First-principles data

[PBEsol] Si2Ge3C (Imm2, no. 44): density of states within about 0.2 eV of the Fermi level = 0.050 states/eV per atom
[r2SCAN] Pb7SSe5Te (R3m, no. 160) (remark: without LO-TO splitting): top optical phonon = 205 cm⁻¹
[PET-MAD-S 1.6 (machine-learned potential)] LaYPdZn (F-43m, no. 216): lowest optical phonon at the zone centre (negative if imaginary) = 54.63 cm⁻¹
[mTASK] CaCd2C3N6 (C2/m, no. 12): hole mass (harmonic mean over directions) = 1.335 m_e